Simulation summary

r2SCAN with HSE06 band edges gives Rh on Al's site in InAl3P4 (P-43m) (an ordered alloy) (remark: such peaks were too low in GaN) an emission peak if radiative (electron capture at charge +1) of 1.43 eV.
r2SCAN with HSE06 band edges gives Pd incorporated on the Sc sublattice in cubic O₃Sc₂ (Wyckoff 8a site, 6-fold coordinated by O, mean neighbour distance 2.12 Å) (remark: such peaks were too low in GaN) an emission peak if radiative (electron capture at charge 0) of 1.62 eV.
r2SCAN with HSE06 band edges gives Re incorporated on the Al sublattice in CuAu-ordered AlAs₂Ga (alloy with an ordered atomic arrangement) (remark: such peaks were too low in GaN) an emission peak if radiative (electron capture at charge +1) of 1.16 eV.
r2SCAN with HSE06 band edges + a polaron self-interaction correction gives Cd incorporated on the Hf sublattice in HfO₄Zr (P1̄) (alloy with an ordered atomic arrangement) (remark: a charge may not be stable; such peaks were too low in GaN) an emission peak if radiative (electron capture at charge -1) of 3.08 eV.
r2SCAN+rVV10 with HSE06 band edges gives interstitial Mn in cubic TeZn (remark: a lower state may be missing; the guest may have taken a host atom's site; such peaks were too low in GaN) an emission peak if radiative (hole capture at charge 0) of 1.20 eV.
r2SCAN with HSE06 band edges predicts that K on Si's site in Si2CN4 (Aea2) (remark: an unsure finite-size correction; such peaks were too low in GaN) has an emission peak if radiative (electron capture at charge -2) of 1.94 eV.
r2SCAN with HSE06 band edges predicts that interstitial Ru in AlAs₈Ga₇ (F4̄3m) (alloy with an ordered atomic arrangement) (remark: a lower state may be missing; such peaks were too low in GaN) has an emission peak if radiative (electron capture at charge +1) of 0.74 eV.
r2SCAN with HSE06 band edges + a polaron self-interaction correction gives Ca incorporated on the Y sublattice in trigonal FOY (remark: such peaks were too low in GaN; this method missed its lab check on levels) an emission peak if radiative (electron capture at charge 0) of 3.79 eV.
r2SCAN with HSE06 band edges gives Co on Al's site in Al8SbAs7 (F-43m) (an ordered alloy, on the 16e site with 3 As + 1 Sb neighbours at a mean 2.49 Å) (remark: such peaks were too low in GaN; this method missed its lab check on levels) an emission peak if radiative (electron capture at charge 0) of 0.74 eV.
r2SCAN+rVV10 with HSE06 band edges gives Cu incorporated on the Cd sublattice in CdMg₃Te₄ (P4̄3m) (alloy with an ordered atomic arrangement) (remark: such peaks were too low in GaN; this method missed its lab check on levels) an emission peak if radiative (electron capture at charge 0) of 1.64 eV.